When a vacant O site (VO) in Ba2LaSbO6 [R-3] is calculated with DD-RSH-CAM, the transition level ε(2+/0) measured from the VBM is 3.99 eV and the transition level ε(2+/0) measured down from the CBM is 3.24 eV.

When C on O's site in LaB3O6 [C2/c] (site 8f at 0.1 0.31 0.99) is calculated with HSE06, the transition level ε(4+/2+) measured from the VBM is 1.58 eV, the transition level ε(4+/2+) measured down from the CBM is 5.81 eV, the transition level ε(2+/+) measured from the VBM is 2.94 eV, the transition level ε(2+/+) measured down from the CBM is 4.45 eV, the transition level ε(-/2-) measured from the VBM is 4.03 eV and the transition level ε(-/2-) measured down from the CBM is 3.36 eV.

We ran r2SCAN on a defect pair of an Al-on-In substitution and a Mg-on-In substitution (AlIn–MgIn) in c-In2O3 (remark: the host may rearrange around Al_In–Mg_In(+1)) and found that its transition level ε(+/0) measured from the VBM is -0.06 eV.

We ran HSE06 on a vacant Ag site (VAg) in SrAgP [P63/mmc] and found that its transition level ε(0/-) measured from the VBM is 0.00 eV and its transition level ε(0/-) measured down from the CBM is 0.89 eV.

We ran PBE0 on N on O's site next to N on O's site in wurtzite ZnO [P63mc] (remark: the host may rearrange around N_O–N_O(+3)) and found that its transition level ε(3+/2+) measured from the VBM is 1.17 eV.

We ran HSE06 on a Cl-on-O substitution (ClO) in ordered Mg0.75Zn0.25O [Pmmm] (site 2s at 0.5 0 0.24) and found that its transition level ε(+/0) measured from the VBM is 4.85 eV and its transition level ε(+/0) measured down from the CBM is 0.03 eV.

We ran PBE0 on a defect pair of a C-on-O substitution and a S-on-O substitution (CO–SO) in monoclinic HfO2 (remark: C_O–S_O(+6) may not be converged; C_O–S_O(+4) may not be converged; a level of C_O–S_O may be missing) and found that its transition level ε(6+/4+) measured from the VBM is 2.64 eV.

We ran DD-RSH-CAM on the Ti interstitial (Ti_i) in B1 MgO (remark: further charges may be stable) and found that its transition level ε(+/0) measured from the VBM is 7.32 eV and its transition level ε(+/0) measured down from the CBM is 1.25 eV.

When Al on Ti's site in CaTi2O5 [Pbam] (site 4e at 0 0 0.24) is calculated with HSE06 (remark: further charges may be stable), the transition level ε(+/0) measured from the VBM is 0.25 eV, the transition level ε(+/0) measured down from the CBM is 4.04 eV, the transition level ε(0/-) measured from the VBM is 0.98 eV and the transition level ε(0/-) measured down from the CBM is 3.31 eV.

We ran r2SCAN with HSE06 band edges on the vanadium self-interstitial in β-AgVO3 [Cm] and found that its transition level ε(2+/+) measured from the VBM is 1.58 eV, its transition level ε(2+/+) measured down from the CBM is 1.27 eV, its transition level ε(+/0) measured from the VBM is 2.02 eV and its transition level ε(+/0) measured down from the CBM is 0.84 eV.

We ran HSE06 on the H interstitial (H_i) in tilasite (CaMg(AsO4)F) and found that its transition level ε(+/-) measured from the VBM is 4.53 eV and its transition level ε(+/-) measured down from the CBM is 1.79 eV.

We ran r2SCAN with HSE06 band edges on a vacant F site (VF) in PbCl2-type CaF2 (site 4c at 0.48 0.25 0.84) and found that its transition level ε(+/0) measured from the VBM is 7.39 eV, its transition level ε(+/0) measured down from the CBM is 2.62 eV, its transition level ε(0/-) measured from the VBM is 8.43 eV and its transition level ε(0/-) measured down from the CBM is 1.59 eV.